Within GGA-PBEsol, Ti6GaSi (P-6m2) is found to have a bulk modulus of 135 GPa. ZnBiI (Cmcm) was studied in PET-OMat-S+D3(BJ) (machine-learned potential), where its bulk modulus equals 21 GPa. ScFe4Au (F-43m) was studied in MACE-MPA-0 (machine-learned potential), where its bulk modulus equals 149 GPa. In2AlGaO6 (Cm) was studied in rVV10, where its bulk modulus equals 73 GPa.